Computed values

Compound	Space group	System	Theory	Remark	A$_{iso}$(¹¹⁵In) [MHz]	Axial component of the ¹¹⁵In hyperfine tensor, (A∥ − a$_{iso}$)/2 [MHz]
InGaZnO$_{4}$	P2/m	Li substitutional on Zn adjacent to the F interstitial (Li$_{Zn}$–F$_{i}$), Ga and Zn ordered in rows, charge +1, spin 3/2, about C1 symmetry, nucleus: In with 6 O at 2.15 to 2.25 Å, 5.08 Å from the atom with the most spin	r²SCAN on HSE06 geometries	the isotropic part lacks core polarization	-6.18	0.11
bixbyite In$_{2}$O$_{3}$	Ia-3	Os substitutional on In (OsIn), charge +3, spin 1, on the In site with 6 O at a mean 2.19 Å, about C2 symmetry, nucleus: In with 6 O at 2.13 to 2.41 Å, 3.43 Å from the atom with the most spin, mean of 2 alike	HSE06	the isotropic part lacks core polarization	42.7	1.96